Calculated properties

r²SCAN+rVV10 predicts that Mo(110) + 14.3 Cl/nm² (adsorbed on the bare surface) (0.84 nm^2 surface supercell) (remark: a rebuilt layer, which a real surface needn't reach; from a provisional projection) has an initial mean ICOHP of intact Mo–Mo backbonds, surface Mo later bonded to 2 added Cl of -2.27 eV and an ICOHP_avg,after of retained Mo–Mo back bonds for surface Mo coordinated by 2 added Cl of -2.06 eV.